DFT results

r2SCAN meta-GGA run on Pb-substituted SiGe (F-43m, Ge-site dopant fraction 6.25%, dopant concentration 1.5×10²¹ cm⁻³), neutral dopants arranged periodically in an ordered alloy, fixed undoped r2SCAN cell, without spin-orbit interaction (remark: not checked against measurements; other states lie between the host-like edges) finished: calculated occupied–unoccupied gap of the doped cell on the sampled k-grid = 0.598 eV
TASK on r2SCAN geometries run on SiGe (F-43m) with C on 3.7% of the Si sites (8.7×10²⁰ cm⁻³), ordered alloy, periodic array of neutral dopants, at the undoped r2SCAN lattice, no spin-orbit coupling (remark: not checked against measurements; other states lie between the host-like edges) finished: calculated occupied–unoccupied gap of the doped cell on the sampled k-grid = 0.458 eV
LAK on r2SCAN geometries run on heavily Sn-doped ZnO (P6₃mc) at a doping level of 5.9×10²⁰ cm⁻³ (1.39% of Zn replaced), periodic array of neutral dopants, at the undoped r2SCAN lattice, no spin-orbit coupling (remark: not checked against measurements; its carriers are neither clearly free nor bound) finished: calculated occupied–unoccupied gap of the doped cell on the sampled k-grid = 0.111 eV